DFT results

Eu4SeS3 [Pm-3m] was studied in DFT (PBE), where its net magnetic moment μ equals 3.5 μB per atom. Within GFN1-xTB (tight binding), a free-standing 2D crystal of molybdenum disulfide is found to have a theoretical largest energy gap near the Fermi level of 1.240 eV and a theoretical energy of the lowest unoccupied state relative to the highest occupied state of 1.240 eV. Within DFT (PBEsol), ScBiO2S [#63] is found to have a conduction-band effective mass of 0.54 m_0. Within DFT (PBEsol), Ag4LiZn3 intermetallic [#229] is found to have a theoretical band gap Eg of 0.0 eV. The (110) face of MoNiSi (molybdenum nickel silicide) [#216] (4.0 Å film) was studied in DFT (PBE), where its average nearest-neighbor distance ⟨dNN⟩ equals 2.348 Å, its geometric slab thickness excluding atomic radii equals 2.127 Å and its minimum atomic pair distance r_min equals 2.322 Å. Within DFT (PBEsol), Li2AuSn intermetallic [#216] is found to have a ΔHf of -0.6 eV/atom. Within r2SCAN meta-GGA, In2CS(11-20) [#160] (9.6 Å film) is found to have an E_surf of 0.9 J/m2. The (001) face of CoGa2 intermetallic [#123] (17.1 Å film) was studied in vdW-DF-cx, where its electron work function equals 4.0 eV. In2Ga3AlN6 [Cm] was studied in RPBE, where its mh* (harmonic average over directions) equals 0.403 m_0. ordered Ge1.5Sn1.5N4 [#5] was studied in r2SCAN meta-GGA (remark: doubtful), where its orientationally averaged electronic relative permittivity εr,∞ equals 6.285. The (11-20) surface of Be2Cd2HgTe5 [R3m] (6.4 Å film) was studied in DFT-LDA, where its average nearest-neighbor distance ⟨dNN⟩ equals 2.555 Å, its geometric slab thickness excluding atomic radii equals 5.088 Å and its minimum atomic pair distance r_min equals 2.344 Å. Within DFT (PBEsol), neutral antisite Al on the Sc sublattice (site 3 of 3) in Sc5Al2N7 (scandium aluminum nitride) [#12] (42-atom cell) is found to have an average outward displacement of the defect's nearest neighbors of -0.075 Å and a maximum atomic displacement in the host lattice of 0.108 Å. Within r2SCAN meta-GGA, a neutral Hf vacancy in Hf2ZrTiO8 (hafnium zirconium titanium oxide) [#121] (24-atom cell) is found to have an average outward displacement of the defect's nearest neighbors of 0.336 Å and a maximum atomic displacement in the host lattice of 0.814 Å. MnCuZn2 intermetallic [#123] was studied in SevenNet-l3i5 (machine-learned potential), where its ΔHf equals 0.0 eV/atom. The (100) surface of InGaAlSb3 [Imm2] (11.1 Å film) was studied in DFT (PBEsol), where its ionization energy equals 4.6 eV. Within DFT (PBEsol), the (010) face of Mg2SnS3 (magnesium tin sulfide) [#71] (8.2 Å film) is found to have an E_surf of 0.3 J/m2.